- Ag2AuZnGa (space group P21/m): r²SCAN D(E_F) 0.27 per eV per atom